{"compound": "SrLa2Ag2Al7", "space_group": "C2/m", "system": "Cd substituting for Ag, 1 in 6", "method": "PET-MAD-S 1.6 (machine-learned potential)", "energy of substitution [eV]": 0.3}
{"compound": "Ruddlesden-Popper Sr₂TiO₄", "system": "Ru_Ti, 1 of 5 replaced", "method": "r2SCAN+rVV10", "remark": "doubtful: it includes the strain energy of another functional's geometry", "energy of substitution [eV]": 6.8}
{"compound": "BaSbAs", "space_group": "P3m1, #156", "system": "Ni_As, 1 of 9 replaced", "method": "r2SCAN+rVV10", "energy of substitution [eV]": 0.5}
{"compound": "ZnGa₂SSe₃", "space_group": "P1, #1", "system": "Li_Zn, 1 of 5 replaced", "method": "HSE06 hybrid DFT", "remark": "doubtful: it includes the strain energy of another functional's geometry", "energy of substitution [eV]": 0.8}
{"compound": "SnGe₂Si₄", "space_group": "C2, #5", "system": "Al_Si (site 2 of 8), 1 of 16 replaced", "method": "r2SCAN meta-GGA", "energy of substitution [eV]": 0.3}
{"compound": "CaCu₂O₃", "space_group": "Pmmn, #59", "system": "Nb_Ca, 1 of 8 replaced", "method": "r2SCAN meta-GGA", "remark": "doubtful: two programs disagree under PBEsol", "energy of substitution [eV]": -0.1}
{"compound": "Cu₃NiTe₄", "space_group": "P-43m, #215", "system": "Br_Te, 1 of 16 replaced", "method": "DFT (PBEsol)", "energy of substitution [eV]": -0.6}
{"compound": "MoP", "space_group": "P3m1, #156", "system": "Re_Mo, 1 of 18 replaced", "method": "DFT (PBEsol)", "energy of substitution [eV]": 0.8}